DFT results

TaNb7 [I4/mmm, No. 139] / r2SCAN / net moment: 0.0 μB per atom